Computed values

HgSbTe<sub>2</sub> (P-6m2, No. 187), (11-20)-oriented surface, 7.7 Å slab / MACE-MPA-0 (machine-learned potential) / surface formation energy: 0.04 J/m2
M'-lutetium tantalate (P2/c, No. 13), (010)-oriented surface, 16.2 Å slab / GGA-PBEsol / surface formation energy: 0.73 J/m2